Simulation summary

Task: estimate the ωB97M-V//ωB97X-D3(BJ) result for gaseous LaCp2(SH) (name: bis(cyclopentadienyl)(sulfanyl)lanthanum) (remark: not checked against measurements).
Answer: vertical ionization energy 8.49 eV, adiabatic ionization energy 7.81 eV, vertical electron affinity 0.37 eV, adiabatic electron affinity 0.51 eV and anion vertical detachment energy 0.52 eV

Q: What does CCSD(T)//ωB97X-D3(BJ) give for gaseous HfCl4(NCMe) (name: (acetonitrile)tetrachlorohafnium) (remark: not checked against measurements)?
A: The vertical ionization energy is 10.86 eV, the adiabatic ionization energy is 9.78 eV, the vertical electron affinity is 0.17 eV and the anion vertical detachment energy (the anion is rearranged) is 3.47 eV.